DFT results

Calculations on BBB_ads on ruthenium (10-15) with optB88-vdW//rev-vdW-DF2 (remark: the same calculation in rev-vdW-DF2 missed its lab check) yield a formation energy (against BH3(g) and H2(g)) of -4.39 eV.